Crystal  Space group  Case  Method  Remark  Classical capture barrier from the configuration-coordinate curves (electron capture at charge -1) [eV]
monoclinic hafnium oxide  P21/c  V_O-Al_Hf, O site in a shell of 4 Hf, mean radius 2.20 Å, charge states -1 and -2 with net moments of 0 μB and 1 μB respectively  HISS  the pair isn't bound at some charges; such barriers missed their lab check, and real ones can be far lower  0.12